Simulation summary

We ran PET-OMat-S (machine-learned potential) on Zr2TiC2 (C2/m, no. 12) (remark: without LO-TO splitting) and found that its highest zone-center phonon is 596 cm-1.
We ran EAM (force field) on Au3Ag2 (P4/m, no. 83) (remark: without LO-TO splitting) and found that its highest zone-center phonon is 160 cm-1.
We ran PET-OMat-S (machine-learned potential) on Sc2Ga3AlN6 (Cmmm, no. 65) (remark: without LO-TO splitting) and found that its highest zone-center phonon is 701 cm-1.
We ran GGA-PBEsol on Y3PdZn3Ge2 (P-62m) (remark: without LO-TO splitting) and found that its highest zone-center phonon is 220 cm-1.
When LaRhP (P63/mmc) is calculated with GGA-PBEsol (remark: without LO-TO splitting), the highest zone-center phonon is 322 cm-1.
We ran GGA-PBEsol on MgAgSn (F-43m, no. 216) (remark: without LO-TO splitting) and found that its highest zone-center phonon is 197 cm-1.
We ran PET-OMat-S (machine-learned potential) on Hf2WTiO8 (Imm2, no. 44) (remark: without LO-TO splitting) and found that its highest zone-center phonon is 761 cm-1.
We ran GGA-PBEsol on Ti4SnBiN2 (P-6m2, no. 187) (remark: without LO-TO splitting) and found that its highest zone-center phonon is 586 cm-1.